With a collision-limit estimate on PBE0-D3(BJ), we obtain for the gas-phase reaction Os(CO)4 → Os(CO)3 + CO (remark: not checked against measurements) a log10 of an upper bound on the high-pressure rate constant in s⁻¹ at 200 °C of -6.0, a log10 of an upper bound on the high-pressure rate constant in s⁻¹ at 300 °C of -1.8 and a log10 of an upper bound on the high-pressure rate constant in s⁻¹ at 400 °C of 1.2.
With ωB97M-V/C-PCM//B3LYP-D4, we obtain for HCl-mediated Ga–Sb bond scission in the GaSb model cluster GaCl2(H2O)-SbH2 in water (3 further explicit waters, etchant at 1 mol/L, its parts already together, a path on which the metal first binds the new group) (remark: this method missed its lab check; the vibrations don't confirm a saddle; includes the metal's uptake of water; the metal may hold too few waters) a G(TS3, Ga-Sb breaking) − ΣG(isolated reactants) at 25 °C of 24.6 kJ/mol.
With HSE, we obtain for a pair made of a N substitutional on O and a Si substitutional on La in A-La2O3 (charge +3, spin 1/2, on the O site with 4 La at a mean 2.39 Å, about C1 symmetry, nucleus: O with 5 La at 2.41 to 2.99 Å, 3.13 Å from the atom with the most spin) a smallest-magnitude principal value of the ¹⁷O hyperfine tensor of -2.04 MHz, a ¹⁷O A-tensor eigenvalue of intermediate magnitude of -2.06 MHz, a largest-magnitude principal value of the ¹⁷O hyperfine tensor of -14.0 MHz and a core-polarisation term of the isotropic ¹⁷O HFCC of 3.35 MHz.
With r2SCAN+rVV10, we obtain for the band of the rock of CH2 bonded to C and O (mixed with the O-C stretch of CH2 bonded to C and O; the 2nd highest in wavenumber of 3 such; one mode per cell) at the reacting site after the step O-HfCl3* + glycol → O-HfCl2(OCH2CH2OH)* + HCl (earlier: HfCl4 binds at O-H and loses Cl as HCl) on SiO2(101) (α-cristobalite, 4.9 single silanols/nm²) (1.6 nm² cell) (remark: such values missed their lab check in r2SCAN+rVV10; the product may have lower forms) a harmonic frequency ω of 875 cm⁻¹ and a harmonic wavenumber with deuterium substituted for hydrogen of 734 cm⁻¹.
With ωB97M-V/SMD//B3LYP-D4, we obtain for the third transition state in the aqueous oxidation of the Si-Ge bond of Si(GeH3)(OH)F-GeH3 (a cluster model of SiGe) by HO2⁻ (3 further explicit waters, etchant at 1 mol/L, multistep oxidation; at this point: Ge-O forms, O-O breaks and H transfer) an intrinsic atomic orbital (IAO) charge on the Si center of 1.62 e and an IAO partial charge of the leaving germanium atom of -0.33 e.
With HSE06 ΔSCF on r2SCAN+rVV10 geometries, we obtain for a surface Zn atom (bonded to 4 O, and to O of the adsorbate; 1.3 Å below the adsorbate-free surface's top heavy atom) beside reacted hexafluoroacetylacetone (enol) (split into C5HF6O2 (on Zn) and H (on O)) on hydroxylated wurtzite ZnO(10-10) with 3.0 terminal OH, 3.0 bridging OH and 3.0 H2O per nm² (coverage 0.75 per nm²) (remark: its lab check passed, but had no case like this; its calibration, in a metal, may not carry over; other products may be lower) a Zn 2p3/2 core-level binding energy (CLBE, from the surface's pre-adsorption vacuum level, aligned to one measured peak) of 1026.21 eV.
Calculations on gaseous YH(NMe2)2 (name: bis(dimethylamido)hydridoyttrium) with binary-encounter-Bethe (BEB) theory on Hartree-Fock orbitals with an ωB97M-V threshold (remark: not checked against measurements) yield a total EI cross section (50 eV) of 19.8 Å², a total EI cross section (70 eV) of 20.8 Å², a total EI cross section (100 eV) of 20.2 Å², a total EI cross section (200 eV) of 15.9 Å², a total EI cross section (500 eV) of 9.31 Å² and a total EI cross section (1000 eV) of 5.64 Å².
Calculations on MgZnO2, Pmc2₁ phase, with 6.25% of Zn replaced by Ce (1.3 × 10^21 cm^-3) (ordered alloy, periodic array of neutral dopants, at the undoped r2SCAN lattice, no spin-orbit coupling) with LAK on r2SCAN geometries (remark: not checked against measurements) yield a Fermi level position above the CBM of 1.016 eV.
With r2SCAN+rVV10, we obtain for a free-standing (001) film of 6 cation layers cut from tetragonal (P42/nmc) HfO2 (indexed on a 3.6 × 3.6 × 5.2 Å cell, at +3% biaxial strain, bare) (remark: not checked against measurements; it may have no barrier to the lower form; only metastable) an in-plane cation–anion polar displacement magnitude δ∥ at the film center of 0.116 angstrom and an unsigned cation–anion polar displacement along the film normal at mid-thickness of 0.000 angstrom.
Calculations on the band of the symmetric Si-C stretch of CH3 bonded to Si (one mode per cell) at the reacting site before the step Cl* + SiMe3* → SiMe3Cl (earlier: SiMe3Cl dissociates at its bond to Cl) on pristine Ir(111) (1.0 nm² cell) with GGA-PBEsol (remark: such values missed their lab check in r2SCAN+rVV10) yield a harmonic frequency ω of 608 cm⁻¹.
With LDA, we obtain for wurtzite AlN co-doped with Zn (8.33% of cation sites) and Ti (8.33% of cation sites) ((0001) film at +2% biaxial strain, one quasi-random Al40Zn4Ti4N48 cell, uniform polarization reversal through the layered hexagonal structure) (remark: the same calculation in r2SCAN+rVV10 missed its lab check; real films switch at far lower fields) an intrinsic coercive field from the maximum slope of the switching path, forward of 20.1 MV/cm and a homogeneous-switching coercive field from the path's steepest slope, backward of 19.6 MV/cm.
Calculations on SiH3SiH2SiH2(ads) → SiH3SiH2(ads) + SiH2(ads) on mixed-terminated (Si/Ti) Ti5Si3(0001) with harmonic transition-state theory on r2SCAN+rVV10//rev-vdW-DF2 (remark: the same calculation in rev-vdW-DF2 missed its lab check on barriers; run without spin, with rev-vdW-DF2's change with spin added; the program warned about an electronic state; an adsorbate has partly split; only an estimate, as no saddle converged) yield a log₁₀ of the forward rate constant kf (s⁻¹) at 200 °C of 4.7, a log₁₀ of the forward rate constant kf (s⁻¹) at 300 °C of 6.1 and a log₁₀ of the forward rate constant kf (s⁻¹) at 400 °C of 7.2.
With DD-PBE0 on HSE06 geometries, we obtain for W on Sn's site in rutile SnO2 (P42/mnm) (charge +1, spin 1/2, about D2h symmetry, nucleus: Sn with 6 O at 2.06 to 2.11 Å, 3.73 Å from the atom with the most spin, mean of 4 alike) (remark: sensitive to the k-mesh; the isotropic part lacks core polarization) a ¹¹⁹Sn isotropic hyperfine parameter of -204 MHz and an anisotropic ¹¹⁹Sn hyperfine coupling constant b (A∥ = a + 2b) of -5.39 MHz.
With r2SCAN-D4/SMD//B3LYP-D4, we obtain for OH⁻/N(CH3)4⁺ etching of the Si-H bond of SiF3-H in water (3 further explicit waters, etchant at 1 mol/L, its parts already together, associative path) (remark: this method missed its lab check; in ωB97M-V/SMD it lies below a neighboring minimum, so is no barrier from that side) a free energy of the second transition state (formation of the Si–O bond) relative to the isolated reactants at 25 °C of -46.5 kJ/mol.
With r2SCAN+rVV10, we obtain for polar orthorhombic ZrO2 (space group 29) with cation-site Tb at 18.8% and compensating O vacancies on 4.69% of the O sublattice (stress-free, one quasi-random Zr26Tb6O61 cell, single domain, axis 1 the long one and 3 along the polarization as counted from fluorite) (remark: the polar phase is strongly distorted; a more distorted form of the stress-free polar phase is lower) a clamped-ion piezoelectric coefficient e33 of 0.42 C/m², an e33 (internal-strain contribution) of -0.73 C/m² and a C33 at fixed internal atomic coordinates of 416 GPa.
Calculations on a dangling bond on Ge bonded to three Ge atoms near the interface of nitrogen-incorporated GeO2 on Ge(001) (0.9 Å into the Ge from interface 2, total charge 0, reaction: Ge• + H2 → Ge-H + H) with r2SCAN+rVV10 (remark: one path at one site in one model; not checked against measurements) yield a reaction energy at infinite separation of reactants and products of 1.72 eV.
With DD-r2SCAN, we obtain for a Cr substitutional on Ti in anatase (TiO2) (net spin 2 μB at charge +2 and 1 μB at charge +1) (remark: the same atoms are lower as another defect; the spin is unsure; such values missed their lab check) an effective vibrational energy ħΩ of the charge +2 state along the +2/+1 configuration coordinate of 39 meV, an energy released on relaxing charge state +1 from the equilibrium geometry of charge state +2 to its own of 1.36 eV, a Huang–Rhys factor on the q = +1 potential energy surface, starting from the q = +2 structure of 27, an effective vibrational energy ħΩ of the charge +1 state along the +2/+1 configuration coordinate of 46 meV and a luminescence band width at 0 K for capture of an electron by the defect with charge +2 of 0.61 eV.
Calculations on the pre-reactive complex of the abstraction Zn(C2H5)2 + O → Zn(C2H4)(C2H5) + OH in the gas phase (triplet) with ωB97X-D3(BJ) yield a S − S(separated reactants) at 298 K and 1 bar of -99.8 J/(mol K), a Zn–O distance for the extra bond between the two reactants of 1.83 angstrom, a MBO(Zn–O) for the additional bond between reactants 1 and 2 of 0.89, a Hirshfeld charge of the first reactant fragment of 0.36 e and a net spin population on the first reactant fragment of 1.04.
Calculations on the reaction Si-N + CH3OH → Si-OCH3 + H-N of one molecule with one Si-N bond in amorphous Si2N2O network (at one 1.73 Å bond picked for a low transition state, with the attacked Si bonded to 1 O and 3 N, and the leaving N to 3 Si at angles of 93° and 156° to the bond) with r2SCAN+rVV10 (remark: a learned potential made the glass; other bonds change too) yield a zero-point shift in the energy of the molecular precursor state at the bond (free gas and empty glass as reference) of 0.14 eV.
With GGA-PBEsol, we obtain for the (10-16)[1-210] symmetric tilt grain boundary in hcp Hf (remark: not checked against measurements) a work of separation into two free surfaces of 3.22 J m-2.
With HSE06 on r2SCAN geometries, we obtain for cubic BN (F-43m) with C on 3.12% of the B sites (2.7×10²¹ cm⁻³) (periodic array of neutral dopants, at the undoped r2SCAN lattice, site symmetry 3m, no spin-orbit coupling) (remark: not checked against measurements; the valence band edge is ill-defined) a mean energy of the minority-spin C p level in the conduction band (above the valence band edge) of 6.27 eV, a bottom of the minority-spin C p level in the conduction band (above the valence band edge) of 6.20 eV, a top of the minority-spin C p level in the conduction band (above the valence band edge) of 6.45 eV, a filling of the minority-spin C p level in the conduction band of 0.0 % and a share on C of the minority-spin C p level in the conduction band of 43 %.
With BEEF-vdW on rev-vdW-DF2 geometries, we obtain for an ordered monolayer of the alcohol C4H10O (R-OH → RO* + H*, R = butyl, H* on a surface anion) on bare tetragonal SrTiO3(001), SrO-ended (3.3 molecules per nm², 1 per cell) (remark: not checked against measurements) an average reaction energy per adsorbate (uncoated surface and gas as reference, negative = favourable) of -1.29 eV.
With LAK on r2SCAN geometries, we obtain for an In atom (bonded to 5 O and 2 H; to 6 O without the defect; 1.86 Å from the defect) at an O vacancy holding two H (charge 0; as two H on metals; the missing O was bonded to 3 In and 1 Ga; nearest metals In at 2.1 Å, Ga at 2.2 Å, In at 2.3 Å, In at 2.4 Å and In at 3.3 Å) in amorphous ternary oxide containing indium and gallium in a mole ratio of 3 to 1 (remark: such values missed their lab check, which had only other elements; a learned potential made the glass; the sign means little, as η is near 1) a ¹¹⁵In quadrupolar coupling constant C_Q of -112 MHz.
With transition-state theory on rev-vdW-DF2//r2SCAN+rVV10, we obtain for the etch step (*C)2CH2 → the surface without it + CH2(g) (CH2 leaving; once the site has reacted with 1 H2) on diamond(111), with one H on each top C atom (0.88 nm² cell) (remark: r2SCAN+rVV10 missed its lab check on barriers; a spin crossing wasn't calculated; the path was followed in a higher electronic state) a log10 rate constant for passage through the transition state (s⁻¹, T = 25 °C) of -49.0, a log10 rate constant for passage through the transition state (s⁻¹, T = 250 °C) of -21.5 and a log10 rate constant for passage through the transition state (s⁻¹, T = 600 °C) of -6.6.
With BEEF-vdW on rev-vdW-DF2 geometries, we obtain for an ordered monolayer of the phosphonic acid C6H7O3P (R-PO(OH)2 → RPO3H* + H*, R = phenyl, H* on a surface anion) on bare α-Al2O3(1-102) (4.11 molecules per nm², 2 per cell) (remark: this kind of calculation missed its lab check; such changes were mostly too negative; protons moved, so the layer isn't quite the equation's product) a ΔΦ (vacuum level shift, no band bending) of -0.65 eV.
With rev-vdW-DF2, we obtain for Co(acac)2 adsorbed on Co/Si-terminated CoSi(100) precovered with 5.1 CH3 per nm² (1.56 nm² cell, acac: acetylacetonate) a maximum C–C bond distance in the adsorbate of 1.50 angstrom, a d(Co–O) in the adsorbate of 1.84 angstrom and a d(C–O) in the adsorbate of 1.29 angstrom.
With r²SCAN, we obtain for diffusion of the pair of substitutional Cr and a vacancy on Al sites in bulk CsCl-type IrAl (remark: not checked against measurements) a migration barrier Em of 3.56 eV.
With r2SCAN molecular dynamics, we obtain for one impact of a neutral 50 eV Ar atom on Si(100)-(2×1), with one Br on each dimer atom (incident along the normal, aimed at a point 0.1 Å from the highest Si atom, on a line that passes 0.77 Å from Br 2.1 Å above the top and 0.10 Å from Si at the top, slab at 0 K, depths below the host's highest atom, negative above it) (remark: one trajectory, not a mean) a ΔE_pot(t = 0.8 fs) of -0.01 eV, a ΔE_pot(t = 5 fs) of 0.04 eV, a ΔE_pot(t = 9.2 fs) of 0.73 eV, a ΔE_pot(t = 13.5 fs) of 5.25 eV, a ΔE_pot(t = 18.2 fs) of 21.46 eV and a ΔE_pot(t = 20.7 fs) of 25.80 eV.
Calculations on interstitial H near the interface of amorphous Al2O3 on bixbyite In2O3(001) (1.2 Å into the amorphous Al2O3 from interface 1, bonded to 1 O at charge +1, bonded to 2 In at charge -1) with r²SCAN (remark: one site in one model; one charge is only metastable; the same calculation in HSE06 missed its lab check) yield a +1/0 transition level above the VBM of bixbyite In2O3 of 4.86 eV.
Calculations on R3m InGaZnO4 with 11.1% of the Zn atoms replaced by Re (1.4×10²¹ cm⁻³) (crystal with Ga and Zn in separate layers, periodic array of neutral dopants, at the undoped r2SCAN lattice, site symmetry 1, no spin-orbit coupling) with TASK on r2SCAN geometries (remark: the same calculation in HSE06 missed its lab check; another form is close in energy, and other methods may prefer it) yield a rigid-band optical mass m*_opt along c of the undoped crystal at matched electron density of 0.557 m_e and a m_opt,⊥c (undoped host, RBA, matched electron concentration) of 0.444 m_e.
With LAK ΔSCF on r2SCAN geometries, we obtain for an O atom (of a hydroxyl; neighbours Ga at 2.06 Å (which has 6 O), Zn at 2.07 Å (4 O), Ga at 2.25 Å (5 O); H at 0.971 Å; 0.97 Å from the defect) at interstitial H (charge +1; as a hydroxyl; nearest metals Ga at 2.3 Å, Zn at 2.3 Å, Ga at 2.6 Å, Ga at 2.7 Å and Ga at 2.8 Å) in amorphous ternary oxide containing gallium and zinc in a mole ratio of 5 to 1 (remark: a learned potential made the glass; includes a lasting rearrangement of the glass; without the cell's charged background, about 0.2 eV higher per unit of positive charge) an O 1s core-level binding energy shift relative to the O average in the defect-free film of 1.26 eV.
Calculations on a near-interfacial O_i defect in a heterostructure of HfO2/SiO2 on Si0.5Ge0.5(001) epitaxially strained to Si (0.8 Å into the amorphous SiO2 from interface 1, the upper (001) face of Si0.5Ge0.5 against SiO2, bonded to 2 Si at charge 0, bonded to 2 Si at charge -2) with HSE (remark: one site in one model; its rebonding leaves an atom further out short of a bond; its depth differs with its charge) yield a total spin moment in charge state -2 of 0.00 μ_B, a minimum bond length at the O atom (O–Si bond), charge state -2 of 1.634 angstrom and an intrinsic atomic orbital (IAO) partial charge of O in charge state -2 of -0.92 e.